Computed values

crystal	space group	functional	remark	ΔHf [eV/atom]
rhombohedral Al6Si5	R-3c	MACE-MPA-0 (machine-learned potential)	-	0.2
VFe2Cu	I-4m2	RPA@PBEsol	doubtful: it includes the strain energy of another functional's geometry	0.0
Cr2InGaO8	Imm2	r2SCAN	-	-1.7
triclinic CsKSb2STe2Se	P1	TPSS	doubtful: it includes the strain energy of another functional's geometry	-0.6
cubic LiBa2RuO6	Fm-3m	SOGGA	-	-2.0
orthorhombic gallium orthotantalate (GaTaO4)	Cmmm	r2SCAN	-	-2.7
orthorhombic InGa5As6	Pmm2	PBEsol	-	-0.3
SrMgZn2HF7	Amm2	r2SCAN	-	-2.8
AgZnSH	R-3m	optB88-vdW	-	-0.1
rhombohedral RbK2Cu3As2	R-3m	LDA	-	-0.3
Sc2HfN3	P-3m1	PET-OMat-S (machine-learned potential)	-	-2.0
triclinic K6B2SbAsP2	P1	PBEsol+D3(BJ)	doubtful: it includes the strain energy of another functional's geometry	-0.3
monoclinic TlAlS2	C2/c	SCAN	doubtful: it includes the strain energy of another functional's geometry	-1.0
V2FeNi9	Immm	N12	-	-0.2
orthorhombic SrCaNi2Ag2Si4	C222	r2SCAN	-	-0.3
triclinic CdAlCl4	P-1	optB88-vdW	doubtful: it includes the strain energy of another functional's geometry	-1.5